Computed values

An O atom (bonded to 3 Ga; 3.60 Å from the defect) at interstitial H (charge -1; as H on metal; nearest metals Ga at 1.7 Å, Ga at 1.8 Å, Ga at 2.7 Å, Ga at 2.9 Å and Zn at 3.2 Å) in amorphous In-Ga-Zn oxide (In:Ga:Zn = 1:4:1) was studied in LAK on r²SCAN geometries (remark: such values missed their lab check; a learned potential made the glass; usually not the lowest form at this charge), where its oxygen-17 quadrupolar coupling C_Q equals 5.01 MHz.
An O atom (bonded to 1 In, 2 Ga and 1 Zn; 2.73 Å from the defect) at an O vacancy holding one H (charge +1; as H on metal; the missing O was bonded to 2 In, 1 Ga and 1 Zn; nearest metals Ga at 1.7 Å, In at 2.2 Å, In at 2.3 Å, Zn at 2.7 Å and Ga at 3.2 Å) in amorphous In-Ga-Zn oxide (In:Ga:Zn = 3:1:1) was studied in HSE06 on r²SCAN geometries (remark: such values missed their lab check; a learned potential made the glass; includes a lasting rearrangement of the glass), where its oxygen-17 quadrupolar coupling C_Q equals -4.03 MHz.